Simulation summary

r2SCAN meta-GGA gives BaFe2SeS3 (Cm) a net magnetic moment of 0.0 μB per atom.

r2SCAN meta-GGA predicts that BaCuTh2S5 (I4/mcm) has a net magnetic moment of 0.0 μB per atom.

r²SCAN+rVV10 gives CsOH·4H2O (Cm) a net magnetic moment of 0.0 μB per atom.

r2SCAN meta-GGA gives LiAuTe (P4/nmm) a net magnetic moment of 0.0 μB per atom.

r2SCAN meta-GGA predicts that CuFeF6 (R-3) has a net magnetic moment of 0.4 μB per atom.

DFT (PBE) predicts that CsAl2I5Cl2 (Fdd2) has a net magnetic moment of 0.0 μB per atom.

r2SCAN meta-GGA predicts that NbSnSb (Fmmm) has a net magnetic moment of 0.0 μB per atom.

r²SCAN+rVV10 predicts that CaGa2Se4 (I-4) has a net magnetic moment of 0.0 μB per atom.